monoclinic Ba₂N₂H in C2/c, monoclinic, +2% (001) biaxial strain by BEEF-vdW -> near-Fermi-level density of states (DOS, window half-width ≈ 0.2 eV) 0.439 states/eV per atom, E_strained − E_unstrained 1.455 meV per atom, direction-averaged in-plane stress σip (positive for tension) 0.680 GPa